Hf3Te2 [I4/mmm], +0.75% uniaxial strain along [100] by vdW-DF2 => electronic density of states near the Fermi level (within about 0.2 eV) 0.650 states/eV per atom, E_strained − E_unstrained 0.382 meV/atom, σ (uniaxial, tension positive) 0.625 GPa